Q: What does r²SCAN+SOC give for monoclinic ZnCd2HgSe4 [Cm]?
A: The electron effective mass is 0.07 m0.

Q: What does GGA-PBEsol give for rhombohedral Ba2AuN [R3m] (remark: doubtful)?
A: The electron effective mass is 0.23 m0.

Q: What does r²SCAN+rVV10 give for trigonal YSc2In3N6 [P3m1]?
A: The electron effective mass is 0.56 m0.

Task: estimate the GGA-PBEsol result for tetragonal YGa6AlN8 [P-42m].
Answer: electron effective mass 0.20 m0